Crystal & Symmetry & Functional & Calculated band gap with SOC [eV] \\
\hline
yttrium rhodium tin arsenide Y₃Rh₉Sn₃As₂ & #189 & HSE & 0.00 \\